DFT results

polar orthorhombic (Pca21) Hf0.5Zr0.5O2 with Gd on 12.5% of the cation sites and compensating vacancies on 3.12% of the O sites, (001) film at +2% biaxial strain, one quasi-random Hf14Zr14Gd4O62 cell
functional: r2SCAN+rVV10
effective coordination number around Gd: 6.7
mean bond distance of Gd to its bonded neighbours: 2.337 Å
effective coordination number around Hf: 6.4
mean bond distance of Hf to its bonded neighbours: 2.132 Å
effective coordination number around Zr: 6.4
mean bond distance of Zr to its bonded neighbours: 2.152 Å

gadolinium- and gallium-doped Pca2_1 ZrO₂ with the two dopants on 3.12% and 3.12% of the cation sites respectively and 1.56% of the O sites vacant for charge compensation, fully relaxed, single Zr₃₀GdGaO₆₃ SQS
functional: r2SCAN+rVV10
effective coordination number around Gd: 6.8
mean bond distance of Gd to its bonded neighbours: 2.294 Å
effective coordination number around Zr: 6.6
mean bond distance of Zr to its bonded neighbours: 2.143 Å
effective coordination number around Ga: 4.3
mean bond distance of Ga to its bonded neighbours: 1.935 Å

HfO₂ in the monoclinic P21/c phase with cation-site fractions of 12.5% Gd and 6.25% Si and a compensating O-site vacancy fraction of 3.12%, fully relaxed, single Hf₂₆Gd₄Si₂O₆₂ SQS
functional: r2SCAN+rVV10
effective coordination number around Gd: 6.6
mean bond distance of Gd to its bonded neighbours: 2.294 Å
effective coordination number around Hf: 6.3
mean bond distance of Hf to its bonded neighbours: 2.113 Å
effective coordination number around Si: 4.0
mean bond distance of Si to its bonded neighbours: 1.656 Å

Gd-doped rutile TiO₂ with 2 Gd replacing Ti and 1 O vacancy per 8 formula units, lowest-energy configuration found, zero stress, space group C2
functional: r2SCAN+rVV10
remark: not checked against measurements
effective number of nearest neighbors around Gd: 5.9
Δr_max(Gd) from the ideal site: 0.22 Å
Δr_max(O) from the ideal site: 0.36 Å

(Gd, Sc)-codoped Pbcn HfO₂ with 6.25% Gd and 6.25% Sc on the cation sublattice and 3.12% compensating vacancies on the O sublattice, fully relaxed, single Hf₂₈Gd₂Sc₂O₆₂ SQS
functional: r2SCAN+rVV10
effective coordination number around Gd: 5.6
mean bond distance of Gd to its bonded neighbours: 2.273 Å
effective coordination number around Hf: 5.7
mean bond distance of Hf to its bonded neighbours: 2.078 Å
effective coordination number around Sc: 4.9
mean bond distance of Sc to its bonded neighbours: 2.056 Å

vacancy-compensated Gd-doped ZrO₂ (monoclinic, P21/c) with 6.25% Gd on cation sites and 1.56% vacancies on O sites, Zr₃₀Gd₂O₆₃ SQS supercell, one configuration, matched to the polar phase's (001) plane at 0% biaxial strain, own lowest-energy orientation
functional: r2SCAN+rVV10
effective coordination number around Gd: 6.8
mean bond distance of Gd to its bonded neighbours: 2.295 Å
effective coordination number around Zr: 6.6
mean bond distance of Zr to its bonded neighbours: 2.137 Å
effective coordination number around O: 3.4
mean bond distance of O to its bonded neighbours: 2.143 Å

antipolar Pbca phase of ZrO₂ with Gd substituted on 18.8% of the cation sites and 4.69% of the O sites vacant for charge compensation, fully relaxed, single Zr₂₆Gd₆O₆₁ SQS
functional: r2SCAN+rVV10
remark: the antipolar phase is strongly distorted; a more distorted form of the stress-free antipolar phase is lower
effective coordination number around Gd: 6.9
mean bond distance of Gd to its bonded neighbours: 2.334 Å
effective coordination number around Zr: 6.6
mean bond distance of Zr to its bonded neighbours: 2.144 Å
effective coordination number around O: 3.4
mean bond distance of O to its bonded neighbours: 2.167 Å

ZrO₂ in the monoclinic P21/c phase with cation-site fractions of 12.5% Gd and 6.25% Ti and a compensating O-site vacancy fraction of 3.12%, fully relaxed, single Zr₂₆Gd₄Ti₂O₆₂ SQS
functional: r2SCAN+rVV10
effective coordination number around Gd: 6.4
mean bond distance of Gd to its bonded neighbours: 2.289 Å
effective coordination number around Zr: 6.5
mean bond distance of Zr to its bonded neighbours: 2.139 Å
effective coordination number around Ti: 5.2
mean bond distance of Ti to its bonded neighbours: 1.954 Å

polar orthorhombic (Pca21) Hf0.5Zr0.5O2 with Gd on 6.25% of the cation sites, Ti on 3.12% of the cation sites and compensating vacancies on 1.56% of the O sites, stress-free, one quasi-random Zr15Hf14Gd2TiO63 cell
functional: r2SCAN+rVV10
effective coordination number around Gd: 6.9
mean bond distance of Gd to its bonded neighbours: 2.304 Å
effective coordination number around Hf: 6.7
mean bond distance of Hf to its bonded neighbours: 2.129 Å
effective coordination number around Zr: 6.6
mean bond distance of Zr to its bonded neighbours: 2.144 Å

Hf₀.₅Zr₀.₅O₂ in the monoclinic P21/c phase with cation-site fractions of 6.25% Gd and 6.25% Sc and a compensating O-site vacancy fraction of 3.12%, fully relaxed, single Hf₁₄Zr₁₄Gd₂Sc₂O₆₂ SQS
functional: r2SCAN+rVV10
effective coordination number around Gd: 6.8
mean bond distance of Gd to its bonded neighbours: 2.288 Å
effective coordination number around Hf: 6.5
mean bond distance of Hf to its bonded neighbours: 2.117 Å
effective coordination number around Zr: 6.5
mean bond distance of Zr to its bonded neighbours: 2.136 Å

monoclinic (P21/c) Hf0.5Zr0.5O2 with Gd on 12.5% of the cation sites and compensating vacancies on 3.12% of the O sites, stress-free, one quasi-random Hf14Zr14Gd4O62 cell
functional: r2SCAN+rVV10
effective coordination number around Gd: 6.7
mean bond distance of Gd to its bonded neighbours: 2.310 Å
effective coordination number around Hf: 6.5
mean bond distance of Hf to its bonded neighbours: 2.120 Å
effective coordination number around Zr: 6.5
mean bond distance of Zr to its bonded neighbours: 2.138 Å

non-polar orthorhombic (Pbcn) HfO2 with Gd on 3.12% of the cation sites, Sc on 3.12% of the cation sites and compensating vacancies on 1.56% of the O sites, stress-free, one quasi-random Hf30GdScO63 cell
functional: r2SCAN+rVV10
effective coordination number around Gd: 5.2
mean bond distance of Gd to its bonded neighbours: 2.266 Å
effective coordination number around Hf: 5.8
mean bond distance of Hf to its bonded neighbours: 2.078 Å
effective coordination number around Sc: 5.8
mean bond distance of Sc to its bonded neighbours: 2.120 Å

polar orthorhombic (Pca21) ZrO₂ with Gd on 12.5% of the cation sites and compensating vacancies on 3.12% of the O sites, (001) film, 0% epitaxial strain, one Zr₂₈Gd₄O₆₂ SQS supercell
functional: r2SCAN+rVV10
remark: a more distorted form of the stress-free polar phase is lower
effective coordination number around Gd: 6.9
mean bond distance of Gd to its bonded neighbours: 2.331 Å
effective coordination number around Zr: 6.5
mean bond distance of Zr to its bonded neighbours: 2.137 Å
effective coordination number around O: 3.3
mean bond distance of O to its bonded neighbours: 2.151 Å

t-phase (P42/nmc) Hf₀.₅Zr₀.₅O₂ with La and Gd dopants on 3.12% and 3.12% of the cation sites and compensating vacancies on 1.56% of the O sublattice, fully relaxed, single Hf₁₅Zr₁₅LaGdO₆₃ SQS
functional: r2SCAN+rVV10
remark: the tetragonal cell is distorted, and is tetragonal only on average
effective coordination number around Gd: 7.8
mean bond distance of Gd to its bonded neighbours: 2.342 Å
effective coordination number around O: 3.3
mean bond distance of O to its bonded neighbours: 2.149 Å

antipolar orthorhombic (Pbca) HfO2 with Gd on 12.5% of the cation sites, Ti on 6.25% of the cation sites and compensating vacancies on 3.12% of the O sites, stress-free, one quasi-random Hf26Gd4Ti2O62 cell
functional: r2SCAN+rVV10
effective coordination number around Gd: 7.0
mean bond distance of Gd to its bonded neighbours: 2.341 Å
effective coordination number around Hf: 6.6
mean bond distance of Hf to its bonded neighbours: 2.123 Å
effective coordination number around Ti: 5.0
mean bond distance of Ti to its bonded neighbours: 1.947 Å

polar orthorhombic (Pca21) Hf₀.₅Zr₀.₅O₂ with Gd on 6.25% of the cation sites and compensating vacancies on 1.56% of the O sites, Hf₁₅Zr₁₅Gd₂O₆₃ SQS supercell, one configuration, matched to the polar phase's (001) plane at +1% biaxial strain, own lowest-energy orientation
functional: r2SCAN+rVV10
effective coordination number around Gd: 6.4
mean bond distance of Gd to its bonded neighbours: 2.298 Å
effective coordination number around Hf: 6.7
mean bond distance of Hf to its bonded neighbours: 2.135 Å
effective coordination number around Zr: 6.5
mean bond distance of Zr to its bonded neighbours: 2.144 Å